Simulation summary

Task: estimate the r²SCAN result for Fe3GeN in #140 (spin-restricted).
Answer: shear modulus 90 GPa and elastic modulus 244 GPa

Q: What does r²SCAN give for MgAg3Al2 in #164 (spin-restricted)?
A: The shear modulus is 30 GPa and the elastic modulus is 81 GPa.

Q: What does r²SCAN give for calcium metaborate in #82?
A: The shear modulus is 73 GPa and the elastic modulus is 191 GPa.

Task: estimate the r²SCAN result for ScAu2Ga in Fm-3m.
Answer: shear modulus 12 GPa and elastic modulus 34 GPa

Task: estimate the r²SCAN result for CoRuP in #216.
Answer: shear modulus 67 GPa and elastic modulus 182 GPa

Q: What does r²SCAN give for SrCa2SnO in #123?
A: The shear modulus is 46 GPa and the elastic modulus is 109 GPa.

Q: What does r²SCAN+rVV10 give for ordered K0.5Na0.5Si4 in #14?
A: The shear modulus is 17 GPa and the elastic modulus is 43 GPa.

Task: estimate the r²SCAN result for BeGeAs2 in #122.
Answer: shear modulus 58.4 GPa and elastic modulus 140 GPa

Q: What does r²SCAN give for LiMgPt2 in I4/mmm?
A: The shear modulus is 52 GPa and the elastic modulus is 137 GPa.

Task: estimate the r²SCAN result for rhombohedral BiAlO3.
Answer: shear modulus 72 GPa and elastic modulus 183 GPa

Task: estimate the GGA-PBE result for TbPd2Ge in Pnma.
Answer: shear modulus 42 GPa and elastic modulus 113 GPa

Q: What does r²SCAN give for Nd2CuZn in Fm-3m?
A: The shear modulus is 26 GPa and the elastic modulus is 68 GPa.